DFT results

adsorbate-free Si(100) with buckled Si-Si dimers in a p(2×2) arrangement, Sn atom (in C6H18N3Sn; bonded to 3 N) of reacted Sn(NMe2)4 (split into C6H18N3Sn (on Si) and C2H6N (on Si)), coverage = 0.85/nm2; r2SCAN on r2SCAN+rVV10 geometries (remark: other products may be lower); ground-state Bader charge of Sn: 1.18 e; Bader charge on Sn in the core-hole state, including the charge of the hole: 1.45 e; adsorbate's uptake of Bader electrons in response to core ionisation (overstates the charge transfer): 0.30
an isolated pair of neutral Cl and Cd atoms, lowest electronic state found, head-on collision, by centre-of-mass energy; scalar-relativistic PBE0 (remark: not checked against measurements); minimum approach distance at an energy of 1 eV: 1.838 Å; minimum approach distance at an energy of 3 eV: 1.742 Å; minimum approach distance at an energy of 10 eV: 1.560 Å; minimum approach distance at an energy of 30 eV: 1.328 Å; minimum approach distance at an energy of 100 eV: 1.041 Å; minimum approach distance at an energy of 300 eV: 0.806 Å
hydroxylated monoclinic ZrO2 (-111) surface with a bridging OH density of 4.5 nm⁻², full inhibitor layer of (dimethylamino)trimethylsilane (bound by SiMe3(NMe2) + H* → SiC3H9* + C2H7N), 1.33 nm² periodic slab, molecular surface concentration 3.0 nm⁻²; r2SCAN+rVV10; ⟨d(Si–O)⟩ for bonds to the surface: 1.64 Å; mean charge of a molecule's largest adsorbed fragment from Bader analysis: 0.83 e; change in cell dipole moment relative to the uninhibited surface, positive with the positive end outward: 0.15 e Å
Si–N scission reaction between F⁻ and a water-solvated silicon nitride cluster (Si(OH)3-NH2), 1 further explicit water, etchant at 1 mol/L, associative path; B3LYP-D4/C-PCM (remark: this method missed its lab check; with so few waters the separated reactants lie too high, so the etchant seems too reactive; ωB97M-V's Si-N barriers are far below those from measured etch rates); ΔG(lower → upper point) at T = 25 °C using the barrier-determining pair from ωB97M-V: 45.5 kJ mol⁻¹
amorphous oxide with a metal composition of In:Ga:Zn = 1:3:2, Zn atom (with a share of the trapped electrons; neighbours O at 1.88, 2.01 and 2.14 Å; nearest metal Ga at 2.44 Å; 1.4 Å from the defect) at an O vacancy (charge 0; the missing O was bonded to 1 Ga and 3 Zn; nearest metals Zn at 1.4 Å, Ga at 1.6 Å, Zn at 2.0 Å, Zn at 2.0 Å and Ga at 3.1 Å); r2SCAN ΔSCF (remark: not checked against measurements; a learned potential made the glass); ΔEB(Zn 2p) with respect to the pristine-film Zn average: -0.07 eV
α-cristobalite SiO2(101) surface with 4.9 single silanol groups per nm², band of the Si-O stretch of O bonded to Hf and Si (mixed with the Hf-O stretch of O bonded to Hf and Si; one mode per cell) at the reacting site after the step Hf-O-H* + ZrCl4 → Hf-O-ZrCl3* + HCl (earlier: HfCl4 binds at O-H and loses Cl as HCl, then H2O replaces the grafted group's Cl with OH, releasing HCl (three times)), cell area 1.6 nm²; r2SCAN+rVV10 (remark: the product may have lower forms); average length of the bonds undergoing the stretching vibration: 1.618 Å; Cartesian interatomic force constant along the bond: 24.5 eV/Å²; contribution of the assigned motion to the band: 53 %
bare (110)-oriented tungsten surface, surface W atom (bonded to H and 10 W, and to C of the adsorbate; 0.1 Å above the adsorbate-free surface's top heavy atom) beside intact adsorbed SiMe3(NHSiMe3), coverage = 0.88/nm2; r2SCAN+rVV10 (remark: at best metastable, as a reacted form is lower); bond distance R(W–H): 2.19 Å; shortest W-W bond distance: 2.72 Å; longest W–W bond length: 3.17 Å; tungsten–carbon bond distance to the adsorbate: 2.65 Å
CuAu-I ordered InGaAs2 (P-4m2), Sn on In's site, In and Ga in alternate (001) planes (the real alloy is mostly random), charge +1, atom: As with 2 Ga at 2.52 Å, 1 Sn at 2.62 Å and 1 In at 2.65 Å, 2.6 Å from the defect; r2SCAN ΔSCF (remark: such values missed their lab check; one k-point can split like atoms by about 0.3 eV); As 3d binding energy shift with respect to the pristine bulk: 0.51 eV; initial-state term of ΔEB(As 3d) (defective minus perfect crystal): 0.55 eV; core-hole screening component of the arsenic 3d XPS chemical shift vs. the defect-free crystal: -0.04 eV
second intermediate in the aqueous cleavage of the Si-Si bond of SiH2-SiH2 in the ring SiH2(SiH2)4 (a cluster model of amorphous silicon) by HF2⁻, 3 further explicit waters, etchant at 1 mol/L, associative path; at this point: with the bond broken and a new group on the center; B3LYP-D4/C-PCM; Si(central)–Si(leaving) bond length: 4.778 Å; new Si–F bond length: 1.669 Å; ∠(new bond, bond to LG): 100 deg
TS1 (aqueous Al–O cleavage by HF2⁻, Al(OH)F(H2O)-OAl(OH)2(H2O) cluster model of Al2O3), 3 further explicit waters, etchant at 1 mol/L, a path on which the metal first binds the new group; at this point: Al-F forms and H transfer; B3LYP-D4/C-PCM; distance between the central Al and the leaving O: 1.875 Å; imaginary-mode frequency νi (magnitude): 68 cm-1; d(Al–F) of the forming bond: 2.650 Å; forming bond–leaving group bond angle: 76 deg
bare Ru(0001), MoO2Cl2 adsorbed on a full inhibitor layer of bis(dimethylamino)dimethylsilane (bound by SiMe2(NMe2)2 → SiC6H17N2* + ½ H2; 1.9 per nm²), less one molecule per cell,, 1.57 nm² cell; optB88-vdW//r2SCAN+rVV10 (remark: not checked against measurements); molecular ΔE_ads (negative for binding): -3.11 eV
solid Mg(C7H17N)(C5H5)2 (C7H17N has SMILES CC(C)C(N)C(C)C), molecular crystal, space group C2/c, 4 formula units per primitive cell; rev-vdW-DF2; crystal density: 1.114 g/cm³; unit-cell length along the unique axis: 9.781 Å